Computed values

Calculations on Si substituting for Sb (next to 4 Sb and 6 Zr) in Zr3Sb4 (I4/mmm) (5% Si) with GGA-PBEsol yield a density of states N(E) averaged over approximately EF ± 0.4 eV of 0.525 states/eV per atom. With BEEF-vdW, we obtain for GaLa3MnS7 (P6_3) (remark: not the ground state) a largest local magnetic moment (spin contribution) of 4.259 μB. Calculations on a neutral O vacancy (3-fold site) in Ca5Bi3O12 (P-62m) (40-atom cell) with r²SCAN yield a density of states N(E) averaged over approximately EF ± 0.4 eV of 0.107 states/eV per atom. Calculations on the (100) surface of Au4Cu4In (I4/m) (12.1 Å slab) with HISS yield a WF of 4.7 eV. With DFT-LDA, we obtain for the (101) surface of Au3Hf2 (P4/nmm) (10.2 Å slab) a WF of 4.2 eV. Calculations on the (010) surface of B2Co2Nb (Cmc2_1) (9.5 Å slab) with GGA-PBEsol yield a surface formation energy of 3.5 J/m^2. Calculations on the (100) surface of BeHgTe5Zn3 (Imm2) (4.3 Å slab) with N12 yield a CBM depth below vacuum of 3.0 eV. Calculations on Ta7W (P-4m2) with PET-OMAD-S (machine-learned potential) yield a Hill shear modulus of 65.89 GPa, a polycrystalline Young's modulus (Hill) of 177.7 GPa, a Γ-point frequency of the computational cell's topmost phonon branch of 220.8 1/cm, a mixing energy relative to W and Ta in the Pm-3n structure of -2.769 meV atom⁻¹, a Poisson's ratio from the Hill-averaged bulk and shear moduli of 0.348 and a longitudinal wave velocity of the polycrystalline aggregate of 4.081 km s⁻¹. Calculations on the (10-11) surface of CoFe2Mn2 (R-3m) (6.3 Å slab) with GGA-PBEsol (remark: doubtful) yield a magnetic moment of 1.3 μ_B/atom. With HSE, we obtain for the Ti_Y defect in LaO2Y (R-3m) (1 in every 7 substituted) (remark: doubtful: the moment doesn't fit the electron count, so bands are partly filled on this k-mesh) a theoretical HOMO-LUMO energy gap ΔEHL of 0.000 eV, a net μ_spin per cell of 1.5 μB and a largest local magnetic moment (spin contribution) of 1.090 μB. Calculations on a sheet of ScBi2SbSe6 (Cm) (1 layer) with HSE06+D3 yield an energy of cleavage of 0.2 J/m^2. With HSE, we obtain for a freestanding sheet of Bi5S3SbTe6 (remark: doubtful) an IP of 5.5 eV. With vdW-DF3-opt2, we obtain for wurtzite-derived Mg2N3Sb (Cmc2_1) (remark: doubtful: it includes the strain energy of another functional's geometry) a heat of formation of -0.5 eV atom⁻¹. Calculations on AlNi2Tm2 (Immm) with SevenNet-l3i5 (machine-learned potential) yield an average volume per atom of 18 Å³/atom. With HSEsol, we obtain for the (110) surface of Y5Bi4S (I4/m) (13.6 Å film) (remark: doubtful: it includes the strain energy of another functional's geometry) a surface formation energy of 0.9 J/m^2. Calculations on the Ca_Pt defect (site 2 of 2) in D024 Pt3Ti (P6_3/mmc) (1 in every 24 substituted) with HSE12 yield a density of states N(E) averaged over approximately EF ± 0.4 eV of 0.239 states/eV per atom.